A S-on-As substitution (8-fold site) in Nb4Rh5As5 [No. 82] (1 in 15) was studied in PET-MAD-S 1.6+D3(BJ) (machine-learned potential), where its energy of substitution equals 0.26 eV.